## Ti4S4Te3Se (P3m1)
DFT-LDA results
density of states within about 0.4 eV of the Fermi energy: 0.425 states/eV per atom

## YC6 (P63/mmc, #194), neutral carbon monovacancy (VC), 42 atoms per supercell
GGA-PBEsol results
density of states within about 0.4 eV of the Fermi energy: 0.216 states/eV per atom

## monoclinic CoSb2 (P21/c)
r²SCAN results
density of states within about 0.4 eV of the Fermi energy: 0.201 states/eV per atom

## RbAgF3 (Pm-3m, #221), neutral fluorine monovacancy (VF), 35 atoms per supercell
GGA-PBEsol results
density of states within about 0.4 eV of the Fermi energy: 0.258 states/eV per atom

## Ag
r²SCAN results
density of states within about 0.4 eV of the Fermi energy: 0.278 states/eV per atom

## MoGe2 (Pnma, #62)
GGA-PBE results
density of states within about 0.4 eV of the Fermi energy: 0.142 states/eV per atom

## Sr5Ca3 (I4/mmm, #139)
GGA-PBEsol results
density of states within about 0.4 eV of the Fermi energy: 1.258 states/eV per atom

## Ti3Cr2N5 (R-3m, #166), carbon dopant on a nitrogen site (CN) (next to 6 Ti), 6.67% C substitution
GGA-PBE results
remark: not the ground state
density of states within about 0.4 eV of the Fermi energy: 0.451 states/eV per atom
spin polarisation of the electronic states near the Fermi level: 19.06 %
total magnetic moment per cell: 14.93 μB
maximum site-projected spin moment: 2.172 μB

## Ru2CoPt4Ge2Si2 (P3m1, #156)
GGA-PBEsol results
density of states within about 0.4 eV of the Fermi energy: 0.610 states/eV per atom

## Ta2Nb4CN2 (C2, #5)
TPSS results
density of states within about 0.4 eV of the Fermi energy: 0.346 states/eV per atom

## LiMg7 (P-6m2, #187), neutral magnesium monovacancy (VMg) (site 2 of 3), 48-atom supercell at +0.5% (0001) epitaxial strain
GGA-PBEsol results
density of states within about 0.4 eV of the Fermi energy: 0.411 states/eV per atom

## WSiC2 (P3m1), neutral C vacancy (next to 4 W), 32-atom cell
PW91 results
density of states within about 0.4 eV of the Fermi energy: 0.298 states/eV per atom